{"formula": "monoclinic B2NAs", "sg": "C2/m", "xc": "r²SCAN+rVV10", "remark": "doubtful: the cells may differ in a second way, such as a distortion that only some of them made, so their differences needn't come from the stated change", "theoretical E_gap [eV]": 0.00}
{"formula": "SnGe3Se4", "case": "nanosheet, biaxial in-plane strain ε = -0.8%", "xc": "HSE06@PBE", "remark": "doubtful", "ionization energy [eV]": 4.51}
{"formula": "cubic TiNaTlF6", "sg": "F-43m", "xc": "PBE", "remark": "without LO-TO splitting", "highest-frequency Γ mode without LO–TO splitting [cm^-1]": 575}
{"formula": "monoclinic Zn2CdO3", "sg": "Cm", "case": "[100] axis strained uniaxially by -1.5%", "xc": "PBEsol", "theoretical E_gap [eV]": 0.17}
{"formula": "ZrHf3O8", "sg": "I-42d", "xc": "MACE-MPA-0 (machine-learned potential)", "average volume per atom [Å³ per atom]": 14.4}
{"formula": "monoclinic GeSi2O6", "sg": "C2", "xc": "vdW-DF2", "remark": "doubtful", "hole effective mass (harmonic mean over directions) [m₀]": 3.443}
{"formula": "monoclinic Zn3Ni3Ge2", "sg": "Pm", "case": "under biaxial strain of +1% in the (001) plane", "xc": "PBEsol", "density of electronic states g(E) within roughly 0.2 eV on either side of the Fermi level [states/eV per atom]": 0.395, "elastic strain energy [meV per atom]": 1.305, "average in-plane stress (σxx + σyy)/2 (tensile > 0) [GPa]": 1.690}
{"formula": "orthorhombic NiPtCoMn", "sg": "Pmmm", "xc": "PET-OMat-S (machine-learned potential)", "ΔHf [eV atom⁻¹]": -0.17}